Calculated properties

[r2SCAN+rVV10] orthorhombic samarium chromite: longitudinal speed of sound = 6.79 km/s, transverse speed of sound = 3.70 km/s, Debye temperature = 548 K